First-principles data

Cs2LiAlCl6 in Fm-3m, at 1.5 GPa
functional: r2SCAN+D4
frequency of the lowest Γ-point optical mode (negative values denote imaginary frequencies): 67.68 cm⁻¹
average high-frequency dielectric constant: 2.986
static refractive index n(0) averaged over directions: 1.728
extraordinary minus ordinary refractive index: 0.000

tetragonal AlScCuAgS$_{4}$ in I-4
functional: AM05+U
conduction-band effective mass: 1.42 mₑ

rhombohedral GeSi$_{8}$C in R3m, at 16 GPa
functional: GGA-PBEsol
computed band-gap energy: 0.00 eV

cubic Fe$_{3}$VSe$_{4}$ in P-43m
functional: GGA-PBEsol
remark: without LO-TO splitting
ω$_{max}$(Γ): 312 cm⁻¹